Relaxed structures from a DFT study of Ni on Ga's site at the As core of the perfect 60° dislocation in GaAs (F-43m)

They can include metastable forms and reference structures, such as a clean host or a free molecule. Learned potentials proposed many of the starting structures, and made any amorphous part.

The defect in the dipole's cell (As288Ga287Ni, charge -1, net moment 2 μB), relaxed in r2SCAN:
576
Lattice="18.9511 -19.7375 -0.8986 22.6495 19.7375 0.508 0 0 16.0337" pbc="T T T"
As 24.823 -0.434 -0.226
As 23.015 -3.711 0.015
Ga 18.33 -2.882 0
Ga 25.319 -2.871 0.017
Ga 23.182 -6.175 0.144
As 16.093 -3.754 0.085
As 20.667 -16.869 0.205
Ga 23.058 -16.047 0.187
As 23.204 -13.573 0.233
Ga 25.568 -12.776 0.25
As 25.613 -10.28 0.233
Ga 20.935 -9.459 0.223
As 20.876 -6.996 0.165
As 27.959 -6.92 0.209
Ga 16.266 -6.193 0.224
As 30.336 -3.433 0.191
Ga 16.135 -16.037 0.267
As 16.284 -13.582 0.327
Ga 18.591 -12.746 0.265
As 18.629 -10.289 0.267
Ga 27.957 -9.441 0.272
Ga 30.3 -5.991 0.274
Ga 14.072 -9.476 0.386
As 14.009 -7.054 0.388
Ga 11.625 -2.995 0.41
As 11.094 -0.629 0.351
As 11.788 -10.285 0.511
Ga 32.877 -2.737 0.495
Ga 9.468 -6.345 0.614
As 7.162 -7.049 0.723
As 9.449 -3.961 0.729
As 40.437 -0.441 0.66
As 33.505 -0.317 0.738
Ga 35.919 0.446 0.693
As 36.469 2.869 0.838
Ga 5.177 -2.861 0.863
Ga 8.177 0.314 1.015
Ga 1.218 0.433 1.036
Ga 32.144 3.97 1.008
Ga 34.45 7.047 0.961
As 5.73 -0.452 1.056
As 8.84 2.742 1.139
As 29.907 3.11 1.144
As 32.136 6.358 1.06
Ga 27.565 7.076 1.24
Ga 29.817 10.283 1.163
Ga 11.356 3.443 1.264
As 11.321 6.001 1.251
Ga 13.652 6.921 1.327
As 13.659 9.446 1.276
As 27.525 9.494 1.257
Ga 16.002 10.271 1.349
Ga 25.334 13.587 1.337
Ga 25.446 3.742 1.413
As 18.407 6.151 1.408
As 25.316 6.187 1.353
Ga 20.711 6.981 1.404
As 20.67 9.442 1.377
Ga 22.974 10.28 1.351
As 23.028 12.735 1.379
As 16.063 12.76 1.355
Ga 18.424 13.556 1.397
As 25.506 16.035 1.415
As 14.441 -0.543 1.545
As 16.254 2.833 1.464
As 23.211 2.859 1.505
Ga 18.553 3.684 1.493
As 18.621 16.021 1.458
Ga 20.998 16.862 1.465
Ga 16.669 0.382 1.672
Ga 23.617 0.419 1.735
As 21.361 -0.443 1.753
As 28.275 -0.356 1.776
As 19.517 -3.72 2.026
Ga 21.792 -2.884 1.989
As 26.604 -3.657 2.066
Ga 14.925 -2.926 2.072
Ga 28.948 -2.77 2.123
Ga 30.271 0.904 2.069
Ga 19.557 -16.031 2.217
Ga 22.055 -12.746 2.238
As 22.1 -10.277 2.229
Ga 24.43 -9.459 2.226
As 17.421 -7.015 2.228
As 24.391 -6.981 2.164
Ga 19.7 -6.175 2.161
Ga 26.717 -6.138 2.189
As 17.214 -16.886 2.257
As 19.721 -13.571 2.261
Ga 15.189 -12.728 2.345
As 29.121 -10.319 2.296
Ga 17.489 -9.462 2.277
As 31.476 -6.886 2.309
As 15.203 -10.293 2.375
Ga 12.868 -6.255 2.409
As 12.739 -3.843 2.39
Ga 10.64 -9.51 2.535
Ga 33.853 -6.122 2.454
As 34.014 -3.636 2.506
As 10.609 -7.111 2.59
Ga 36.452 -2.862 2.569
As 36.976 -0.432 2.685
Ga 39.363 0.418 2.673
Ga 6.076 -6.206 2.752
Ga 8.457 -3.087 2.789
Ga 32.575 0.731 2.786
As 6.156 -3.778 2.851
Ga 35.471 3.791 2.862
As 35.546 6.213 2.943
As 2.282 -0.421 3.04
As 33.179 3.086 2.98
As 9.044 -0.72 3.086
Ga 4.671 0.424 3.057
As 5.222 2.855 3.103
Ga 7.671 3.61 3.135
Ga 31.001 7.117 3.087
As 30.968 9.518 3.144
Ga 28.764 3.904 3.165
As 7.769 6.107 3.165
As 28.722 6.311 3.227
Ga 10.146 6.885 3.235
As 12.67 2.703 3.311
As 24.114 9.454 3.348
Ga 12.488 10.318 3.26
Ga 26.396 10.306 3.277
As 26.426 12.739 3.326
Ga 13.143 0.231 3.432
As 26.6 2.914 3.423
Ga 14.987 3.631 3.425
As 14.88 6.12 3.356
As 21.884 6.158 3.413
Ga 17.205 6.964 3.399
Ga 24.162 7.006 3.362
As 17.18 9.443 3.362
Ga 19.509 10.262 3.381
As 19.572 12.728 3.398
Ga 21.902 13.563 3.393
Ga 24.438 16.885 3.435
As 19.766 2.856 3.523
Ga 22.039 3.702 3.494
As 22.099 16.02 3.458
As 17.896 -0.448 3.725
Ga 20.155 0.408 3.716
Ga 27.043 0.498 3.727
As 24.823 -0.434 3.782
As 23.015 -3.712 4.023
Ga 18.331 -2.883 4.009
Ga 25.319 -2.871 4.025
As 16.095 -3.754 4.095
As 20.66 -16.866 4.217
Ga 23.046 -16.037 4.214
As 23.201 -13.567 4.245
As 25.612 -10.28 4.242
Ga 20.936 -9.461 4.232
As 20.877 -6.998 4.173
As 27.959 -6.921 4.217
Ga 16.267 -6.194 4.232
Ga 23.182 -6.177 4.152
As 30.336 -3.434 4.199
Ga 16.137 -16.038 4.275
As 16.285 -13.583 4.334
Ga 25.565 -12.775 4.265
Ga 18.592 -12.747 4.274
As 18.63 -10.29 4.276
Ga 27.957 -9.443 4.282
Ga 30.3 -5.992 4.282
Ga 14.072 -9.475 4.394
As 14.009 -7.053 4.397
Ga 11.64 -3.02 4.424
As 11.13 -0.647 4.392
As 11.786 -10.282 4.517
Ga 32.876 -2.738 4.503
Ga 9.474 -6.365 4.628
As 7.162 -7.051 4.732
As 40.433 -0.44 4.669
As 33.507 -0.317 4.745
Ga 35.92 0.446 4.701
As 9.465 -3.984 4.752
As 36.471 2.869 4.845
Ga 5.173 -2.861 4.883
Ga 32.144 3.971 5.016
Ga 34.449 7.049 4.968
As 5.712 -0.446 5.076
Ga 8.141 0.325 5.081
Ga 1.211 0.435 5.051
As 32.137 6.359 5.068
As 8.831 2.74 5.154
As 29.907 3.11 5.152
Ga 27.565 7.075 5.249
Ga 29.817 10.281 5.172
Ga 11.361 3.442 5.28
As 11.319 5.998 5.262
Ga 13.652 6.919 5.337
As 13.658 9.443 5.285
As 27.525 9.493 5.265
Ga 25.333 13.587 5.348
Ga 25.446 3.742 5.422
As 18.406 6.15 5.417
As 25.316 6.187 5.362
Ga 20.711 6.98 5.412
As 20.67 9.442 5.385
Ga 16.001 10.27 5.358
Ga 22.974 10.28 5.359
As 23.028 12.735 5.388
As 16.063 12.759 5.363
Ga 18.424 13.556 5.405
As 25.503 16.037 5.427
As 16.253 2.832 5.474
As 23.212 2.859 5.514
Ga 18.553 3.683 5.501
As 18.621 16.02 5.466
Ga 20.999 16.862 5.473
As 14.439 -0.544 5.563
Ga 16.669 0.382 5.682
Ga 23.618 0.419 5.743
As 21.363 -0.443 5.762
As 28.275 -0.357 5.784
As 19.518 -3.72 6.035
Ga 21.793 -2.885 5.997
As 26.604 -3.657 6.074
Ga 14.927 -2.929 6.084
Ga 28.948 -2.771 6.131
Ga 30.272 0.904 6.075
Ga 19.556 -16.031 6.233
As 22.1 -10.277 6.24
Ga 24.43 -9.461 6.238
As 17.421 -7.016 6.237
As 24.391 -6.982 6.173
Ga 19.7 -6.175 6.169
Ga 26.717 -6.139 6.197
As 17.213 -16.886 6.267
As 19.721 -13.57 6.272
Ga 22.055 -12.746 6.254
As 29.121 -10.32 6.305
Ga 17.489 -9.462 6.285
As 31.476 -6.887 6.317
Ga 15.19 -12.729 6.353
As 15.203 -10.295 6.382
Ga 12.869 -6.259 6.422
As 12.742 -3.846 6.413
Ga 10.642 -9.514 6.547
Ga 33.853 -6.122 6.462
As 34.014 -3.637 6.514
As 10.611 -7.117 6.608
Ga 36.452 -2.862 6.577
As 36.975 -0.432 6.694
Ga 39.361 0.419 6.684
Ga 6.076 -6.207 6.761
Ga 8.461 -3.094 6.805
Ga 32.575 0.731 6.793
As 6.157 -3.779 6.864
Ga 35.471 3.791 6.869
As 33.178 3.086 6.988
As 35.546 6.214 6.95
As 9.034 -0.726 7.122
As 2.275 -0.421 7.052
Ga 4.66 0.425 7.086
As 5.22 2.854 7.119
Ga 31.001 7.116 7.096
Ga 7.671 3.607 7.163
Ga 28.764 3.903 7.174
As 7.768 6.104 7.177
As 28.722 6.31 7.235
Ga 10.145 6.884 7.248
As 30.968 9.516 7.153
As 12.669 2.701 7.325
Ga 12.488 10.317 7.269
Ga 26.396 10.305 7.286
As 26.426 12.739 7.335
As 26.6 2.913 7.432
Ga 14.985 3.631 7.435
As 14.879 6.12 7.365
As 21.884 6.158 7.421
Ga 17.205 6.963 7.407
Ga 24.162 7.006 7.37
As 17.179 9.442 7.371
As 24.114 9.454 7.356
Ga 19.508 10.262 7.389
As 19.571 12.728 7.406
Ga 21.901 13.562 7.402
Ga 24.434 16.885 7.448
Ga 13.136 0.227 7.452
As 19.766 2.855 7.531
Ga 22.039 3.702 7.502
As 22.096 16.02 7.467
As 17.896 -0.449 7.734
Ga 20.155 0.408 7.724
Ga 27.043 0.497 7.735
As 24.823 -0.434 7.791
As 23.015 -3.711 8.032
Ga 18.332 -2.883 8.018
Ga 25.32 -2.872 8.033
As 16.096 -3.755 8.106
As 20.665 -16.868 8.229
Ga 23.056 -16.046 8.241
Ga 20.934 -9.459 8.242
As 20.876 -6.997 8.182
As 27.959 -6.921 8.225
Ga 16.268 -6.194 8.241
Ga 23.182 -6.176 8.16
As 30.336 -3.434 8.207
Ga 16.135 -16.037 8.285
As 16.284 -13.582 8.343
As 23.204 -13.573 8.258
Ga 25.569 -12.782 8.282
Ga 18.591 -12.746 8.284
As 18.629 -10.289 8.285
As 25.614 -10.284 8.253
Ga 27.957 -9.443 8.291
Ga 30.3 -5.992 8.29
Ga 14.073 -9.478 8.403
As 14.012 -7.057 8.407
Ga 11.634 -3.016 8.443
As 11.122 -0.641 8.428
As 11.788 -10.287 8.528
Ga 32.877 -2.737 8.511
Ga 9.472 -6.358 8.642
As 7.163 -7.054 8.74
As 40.432 -0.44 8.679
Ga 35.919 0.447 8.71
As 9.458 -3.977 8.777
As 33.506 -0.317 8.753
Ga 5.172 -2.862 8.899
As 36.469 2.87 8.854
Ga 32.144 3.97 9.024
Ga 34.45 7.046 8.977
As 5.711 -0.451 9.088
Ga 8.156 0.299 9.145
Ga 1.21 0.434 9.067
As 32.137 6.358 9.077
As 8.836 2.728 9.17
As 29.907 3.11 9.16
Ga 29.818 10.279 9.179
Ga 11.354 3.441 9.293
As 11.319 5.999 9.273
Ga 13.651 6.92 9.347
Ga 27.565 7.074 9.257
As 13.658 9.444 9.293
As 27.525 9.492 9.273
Ga 25.446 3.742 9.43
As 18.406 6.15 9.425
As 25.316 6.186 9.37
Ga 20.711 6.98 9.42
As 20.669 9.441 9.393
Ga 16.001 10.27 9.366
Ga 22.973 10.279 9.368
As 23.026 12.734 9.396
As 16.063 12.759 9.371
Ga 18.423 13.556 9.414
Ga 25.331 13.586 9.357
As 25.502 16.034 9.436
As 16.253 2.833 9.483
As 23.211 2.858 9.522
Ga 18.552 3.683 9.509
As 18.619 16.02 9.474
Ga 20.995 16.862 9.481
As 14.438 -0.541 9.576
Ga 16.667 0.383 9.691
As 21.362 -0.443 9.77
As 28.275 -0.357 9.793
Ga 23.617 0.419 9.751
As 19.518 -3.72 10.045
Ga 21.792 -2.884 10.006
As 26.604 -3.657 10.082
Ga 14.924 -2.927 10.092
Ga 28.948 -2.77 10.14
Ga 30.272 0.904 10.085
Ga 19.555 -16.032 10.241
As 22.1 -10.276 10.248
Ga 24.43 -9.459 10.245
As 17.421 -7.015 10.246
As 24.391 -6.981 10.18
Ga 19.7 -6.175 10.178
Ga 26.717 -6.138 10.205
As 17.212 -16.886 10.276
As 19.721 -13.571 10.28
Ga 22.055 -12.745 10.262
As 29.122 -10.317 10.313
Ga 17.488 -9.461 10.294
As 31.476 -6.884 10.325
Ga 15.189 -12.729 10.363
As 15.203 -10.295 10.392
Ga 12.869 -6.261 10.43
As 12.744 -3.85 10.422
Ga 33.854 -6.121 10.471
As 34.014 -3.636 10.522
Ga 10.641 -9.517 10.555
As 10.612 -7.12 10.615
Ga 36.452 -2.862 10.586
As 36.974 -0.432 10.702
Ga 39.361 0.419 10.693
Ga 6.074 -6.21 10.767
Ga 8.447 -3.046 10.818
Ga 32.575 0.731 10.802
As 6.155 -3.789 10.874
Ga 35.47 3.791 10.879
As 33.178 3.086 10.997
As 35.545 6.213 10.96
As 2.279 -0.426 11.061
Ga 4.677 0.4 11.117
As 5.243 2.836 11.133
Ga 31 7.116 11.104
Ga 7.715 3.58 11.212
Ga 28.764 3.904 11.182
As 7.776 6.091 11.19
As 28.721 6.31 11.244
As 30.967 9.516 11.162
As 8.916 -0.684 11.256
As 12.665 2.71 11.339
Ga 10.146 6.888 11.259
Ga 12.489 10.32 11.277
Ga 26.394 10.303 11.294
As 26.425 12.735 11.343
Ga 13.103 0.229 11.449
As 26.6 2.913 11.44
Ga 14.98 3.631 11.441
As 14.88 6.121 11.374
As 21.883 6.157 11.43
Ga 17.205 6.964 11.415
Ga 24.161 7.005 11.378
As 17.18 9.443 11.379
As 24.113 9.452 11.364
Ga 19.508 10.262 11.397
As 19.57 12.727 11.415
Ga 21.899 13.562 11.411
As 19.765 2.855 11.539
Ga 22.037 3.701 11.511
As 22.093 16.018 11.475
Ga 24.43 16.885 11.455
As 17.895 -0.448 11.742
Ga 20.154 0.408 11.733
Ga 27.043 0.497 11.744
As 24.823 -0.434 11.799
As 23.015 -3.711 12.04
Ga 18.33 -2.882 12.026
Ga 25.32 -2.871 12.042
As 16.094 -3.753 12.115
As 20.666 -16.87 12.235
Ga 23.058 -16.047 12.232
Ga 20.935 -9.458 12.249
As 20.876 -6.996 12.19
As 27.959 -6.919 12.234
Ga 23.182 -6.175 12.169
As 30.337 -3.433 12.216
Ga 16.135 -16.038 12.293
As 23.206 -13.572 12.263
Ga 25.571 -12.775 12.28
Ga 18.591 -12.746 12.291
As 18.629 -10.289 12.293
As 25.614 -10.279 12.258
Ga 27.957 -9.441 12.298
Ga 16.266 -6.192 12.25
Ga 30.3 -5.991 12.299
As 16.284 -13.583 12.352
Ga 14.072 -9.477 12.412
As 14.01 -7.055 12.418
Ga 11.621 -2.999 12.437
As 11.084 -0.634 12.418
As 11.787 -10.286 12.537
Ga 32.877 -2.737 12.52
Ga 9.47 -6.36 12.645
As 7.16 -7.053 12.748
As 40.432 -0.44 12.688
Ga 35.919 0.446 12.719
As 9.454 -3.983 12.767
As 33.506 -0.317 12.763
Ga 5.142 -2.86 12.893
As 36.469 2.869 12.863
Ga 32.143 3.97 13.033
Ga 34.45 7.047 12.986
As 5.788 -0.504 13.072
Ga 1.212 0.431 13.071
Ni 8.011 0.409 13.133
As 32.136 6.358 13.085
As 8.899 2.646 13.185
As 29.907 3.11 13.169
Ga 29.816 10.281 13.189
Ga 11.328 3.46 13.296
As 11.332 6.013 13.279
Ga 27.564 7.074 13.266
As 13.663 9.452 13.301
As 27.524 9.492 13.282
Ga 25.445 3.742 13.438
As 18.405 6.149 13.434
As 25.315 6.186 13.379
Ga 13.655 6.93 13.353
Ga 20.709 6.979 13.429
As 20.668 9.439 13.402
Ga 16.004 10.275 13.374
Ga 22.971 10.276 13.376
As 23.023 12.729 13.405
As 16.065 12.763 13.38
Ga 18.424 13.558 13.422
Ga 25.326 13.578 13.364
As 25.488 16.021 13.442
As 16.25 2.833 13.49
As 23.211 2.858 13.53
Ga 18.549 3.682 13.518
As 18.621 16.022 13.483
Ga 20.997 16.862 13.491
As 14.43 -0.542 13.573
Ga 16.659 0.381 13.696
As 21.362 -0.443 13.778
As 28.275 -0.356 13.801
Ga 23.617 0.419 13.76
Ga 21.792 -2.884 14.014
As 19.517 -3.719 14.053
As 26.604 -3.657 14.091
Ga 14.918 -2.923 14.099
Ga 28.948 -2.77 14.148
Ga 30.271 0.904 14.094
Ga 19.555 -16.031 14.244
As 24.391 -6.98 14.189
Ga 19.7 -6.174 14.186
Ga 26.717 -6.138 14.214
As 17.213 -16.886 14.284
As 19.721 -13.57 14.287
Ga 22.055 -12.745 14.265
As 22.1 -10.276 14.255
As 29.123 -10.315 14.322
Ga 17.489 -9.461 14.302
Ga 24.43 -9.459 14.252
As 17.421 -7.015 14.254
As 31.477 -6.884 14.334
Ga 15.189 -12.729 14.371
As 15.203 -10.295 14.401
Ga 12.865 -6.252 14.437
As 12.734 -3.841 14.42
Ga 33.854 -6.12 14.48
As 34.015 -3.635 14.531
Ga 10.641 -9.513 14.565
As 10.61 -7.116 14.622
Ga 36.453 -2.861 14.595
As 36.974 -0.432 14.712
Ga 39.361 0.418 14.701
Ga 6.079 -6.198 14.776
Ga 8.458 -3.027 14.797
Ga 32.575 0.731 14.811
As 6.164 -3.772 14.866
Ga 35.47 3.791 14.887
As 9.047 -0.648 14.99
As 33.178 3.086 15.005
As 35.546 6.213 14.969
As 2.291 -0.428 15.062
Ga 4.7 0.397 15.05
As 5.249 2.838 15.121
Ga 7.715 3.602 15.124
Ga 31 7.117 15.113
Ga 28.764 3.904 15.191
As 7.775 6.105 15.188
As 30.967 9.517 15.17
As 12.671 2.714 15.33
As 28.722 6.31 15.252
Ga 10.148 6.891 15.257
Ga 12.49 10.321 15.285
Ga 26.397 10.307 15.303
As 26.6 2.914 15.449
As 14.882 6.123 15.381
As 21.884 6.158 15.438
Ga 17.205 6.965 15.424
Ga 24.162 7.006 15.387
As 17.18 9.444 15.387
As 24.115 9.454 15.373
Ga 19.508 10.262 15.406
As 19.571 12.728 15.424
As 26.43 12.74 15.351
Ga 21.9 13.562 15.419
Ga 13.124 0.238 15.457
As 19.765 2.856 15.547
Ga 14.983 3.633 15.451
Ga 22.038 3.702 15.519
As 22.095 16.018 15.485
Ga 24.433 16.885 15.461
As 17.894 -0.448 15.748
Ga 20.153 0.408 15.74
Ga 27.043 0.498 15.753
